Computed values

- zinc-blende HgS: Boltzmann transport at a constant relaxation time (r2SCAN's bands fitted to HSE06's, with spin-orbit coupling) peak thermoelectric power factor (PF) for electrons at 300 K with a constant relaxation time of 10 fs 0.8 μW/(cm K²), (S²σ)_max for electron doping along the highest-PF axis (CRTA, τ = 10 fs, T = 300 K) 0.8 μW/(cm K²), maximum p-type power factor at 300 K (τ = 10 fs) 13.2 μW/(cm K²), maximum p-type power factor along the best axis at 300 K (τ = 10 fs) 13.2 μW/(cm K²), hole m*_cond at p = 10²⁰ cm⁻³ and 300 K 0.73 m0, constant-relaxation-time thermoelectric power for 10²⁰ holes/cm³ at 300 K 178 μV K⁻¹
- Sn3Ge in No. 81, temperature: 300, bands: hse06, doping: 20: Boltzmann transport at a constant relaxation time (r2SCAN's bands fitted to HSE06's, with spin-orbit coupling) peak thermoelectric power factor (PF) for electrons at 300 K with a constant relaxation time of 10 fs 1.0 μW/(cm K²), (S²σ)_max for electron doping along the highest-PF axis (CRTA, τ = 10 fs, T = 300 K) 1.0 μW/(cm K²), n-type PF_best/PF_worst at 300 K and the optimal doping for the best axis 1.2, constant-relaxation-time thermoelectric power for 10²⁰ holes/cm³ at 300 K 121 μV K⁻¹, hole m*_cond at p = 10²⁰ cm⁻³ and 300 K 0.46 m0, p-type Fermi surface complexity factor Nv*K* at 10²⁰ cm⁻³ and 300 K 3.1
- HfTeS in No. 12: Boltzmann transport at a constant relaxation time (r2SCAN's bands fitted to HSE06's, with spin-orbit coupling) peak thermoelectric power factor (PF) for electrons at 300 K with a constant relaxation time of 10 fs 13.6 μW/(cm K²), (S²σ)_max for electron doping along the highest-PF axis (CRTA, τ = 10 fs, T = 300 K) 25.8 μW/(cm K²), maximum p-type power factor at 300 K (τ = 10 fs) 7.0 μW/(cm K²), maximum p-type power factor along the best axis at 300 K (τ = 10 fs) 15.0 μW/(cm K²), electron conductivity effective mass m*c (n = 10²⁰ cm⁻³, T = 300 K) 0.75 m0, n-type Seebeck coefficient S (CRTA, n = 10²⁰ cm⁻³, T = 300 K) -189 μV K⁻¹
- Ag2GeTe3 in No. 9: Boltzmann transport at a constant relaxation time (r2SCAN's bands fitted to HSE06's, with spin-orbit coupling) peak thermoelectric power factor (PF) for electrons at 300 K with a constant relaxation time of 10 fs 0.9 μW/(cm K²), (S²σ)_max for electron doping along the highest-PF axis (CRTA, τ = 10 fs, T = 300 K) 1.1 μW/(cm K²), maximum p-type power factor at 300 K (τ = 10 fs) 5.1 μW/(cm K²), maximum p-type power factor along the best axis at 300 K (τ = 10 fs) 7.7 μW/(cm K²), electron conductivity effective mass m*c (n = 10²⁰ cm⁻³, T = 300 K) 0.37 m0, n-type Seebeck coefficient S (CRTA, n = 10²⁰ cm⁻³, T = 300 K) -70 μV K⁻¹